Calculated properties

An O dangling bond (backed by three Hf) (charge -1; 1.6 Å into the amorphous HfO2 from the interface; nearest its centre are O at 0.0 Å, Hf at 2.1 Å and Hf at 2.2 Å) in a stack of amorphous HfO2 on monolayer WS2 was studied in PBEsol on HSE06+D3(BJ) geometries (remark: atoms' shifts narrowly missed their lab check; one small model of the interface), where its initial-state O 1s binding-energy shift caused by the defect (one atom 2.6 Å from the defect's centre, the higher in value of 2 sorts there) equals -0.14 eV, its initial-state O 1s binding-energy shift caused by the defect (one atom 2.7 Å from the defect's centre) equals -0.27 eV, its initial-state O 1s binding-energy shift caused by the defect (one atom 3.0 Å from the defect's centre) equals -0.24 eV, its initial-state S 2p binding-energy shift caused by the defect (one atom 3.2 Å from the defect's centre) equals -0.23 eV, its initial-state O 1s binding-energy shift caused by the defect (one atom 3.4 Å from the defect's centre) equals -0.12 eV and its initial-state O 1s binding-energy shift caused by the defect (one atom 3.8 Å from the defect's centre) equals -0.13 eV.
Within HSE06 on r2SCAN geometries, an O atom (bonded to 2 Ga and 1 Zn; to 2 Ga without the defect; 3.61 Å from the defect) at an O vacancy (charge 0; the missing O was bonded to 2 Ga and 1 Zn; nearest metals Ga at 1.5 Å, Ga at 1.6 Å, Zn at 3.3 Å, Ga at 3.3 Å and Ga at 3.5 Å) in amorphous gallium zinc oxide with an atomic Ga:Zn ratio of 2:1 (remark: such values missed their lab check; a learned potential made the glass) is found to have a quadrupole coupling C_Q of ¹⁷O of 6.37 MHz.